First-principles data

| Crystal | Space group | Method | E_f [eV/atom] |
|---|---|---|---|
| CaLaPt2Zn2 | P-3m1 | MACE-MPA-0 (machine-learned potential) | -0.8 |